First-principles data

(101) surface of α-cristobalite SiO$_{2}$ with 4.9 Q³ silanols/nm², band of the skeletal bend at N bonded to two C and Hf (mixed with the skeletal bend at Hf bonded to three N and two O; the 2nd highest in wavenumber of 3 such; 2 modes per cell) at the reacting site after the step O-H* + Hf(NEt2)4 → O-Hf(NEt2)3* + HNEt2, 1.6 nm² surface cell | PBEsol (remark: not checked against measurements; the product may have lower forms; less sure, as it couples to atoms that were held; rough, from few k-points) | infrared band strength per cell, summed over the two in-plane axes: 96 km/mol